Computed values

Calculations on Ca2LaAgF8 (I4/mmm) with Boltzmann equation in r2SCAN yield a Wigner coherence term as a fraction of the total lattice thermal conductivity at 300 K (r2SCAN, Boltzmann transport) of 17.00 %, a ratio of maximum to minimum directional lattice thermal conductivity at 300 K from the Boltzmann transport equation with the r2SCAN functional of 1.07, a lattice thermal conductivity along the least conductive direction at 300 K (BTE, r2SCAN) of 2.71 W m-1 K-1, an average frequency-normalised phonon linewidth at 300 K (Boltzmann transport, r2SCAN) of 5.00 % and a lattice thermal conductivity (κxx + κyy + κzz)/3 at 300 K in r2SCAN of 2.83 W m-1 K-1.
Calculations on wolframite-type MgWO4 (P2/c) with r2SCAN+rVV10 yield a theoretical density of 6.98 g/cc, a decomposition energy (negative if stable) of -110 meV per atom and a cohesion energy of 6.28 eV atom⁻¹. In the lab, it shows a density of 6841 kg/m³.
Calculations on half-Heusler LiMgSb (F-43m) with DFT (r2SCAN) yield a shear modulus of 29 GPa and a Young's modulus of 71 GPa.
Calculations on AgTe5(021) (No. 63) with r2SCAN+rVV10 yield a work function φ of 4.7 eV.
With phonons at Γ and the response to a field (r2SCAN+rVV10), we obtain for Sr-åkermanite (distrontium magnesium disilicate) a static permittivity entered in the AMSET transport calculation of 7.6 and a ħω_po of 50 meV.
With DFT (r2SCAN), we obtain for the (201) surface of Ta3B2 (P4/mbm) a work function φ of 4.5 eV.
With r2SCAN+rVV10, without spin-orbit coupling, at 300 K, we obtain for PbBi2Se4 (No. 166) an electron DOS mass of 0.24 m_0 and a density of states effective mass of holes mdh of 0.37 m_0.
Calculations on TiNb2C3 (C2/m) with DFT (PBEsol) yield a volume per atom of 11 A^3/atom.
With anisotropic Eliashberg theory in r2SCAN, we obtain for La4P3Br (No. 65) a Tc within anisotropic Migdal-Eliashberg theory at the r2SCAN level of 0.0 K.
With HSE06, on the structure from r2SCAN+U, we obtain for tetragonal PbVO3 a HSE06 electronic dielectric constant of 5.15.
Calculations on Rb2NaTmCl6 (No. 225) with r2SCAN+rVV10 yield a theoretical density of 3.35 g/cc and a decomposition energy (negative if stable) of 10 meV per atom.
Calculations on the (10-12) surface of LaHg2 (P6/mmm) with r2SCAN+rVV10 yield a surface energy γ of 1.0 J/m².